We ran r²SCAN on Al on In's site with added H near the interface of amorphous HfO2 on amorphous In2O3 (3.0 Å into the amorphous In2O3 from interface 1) (remark: one site in one model; not checked against measurements) and found that its energy to release H to an interstitial site 4.9 Å into amorphous In2O3, Fermi level at the VBM of amorphous In2O3 is -0.19 eV, its binding energy (positive if bound) relative to interstitial H 4.9 Å into the amorphous In2O3, Fermi level at mid-gap of amorphous In2O3 is -0.19 eV and its hydrogen binding energy with respect to interstitial H 4.9 Å into amorphous In2O3 (positive = bound), Fermi level at the conduction-band minimum of amorphous In2O3 is 0.08 eV.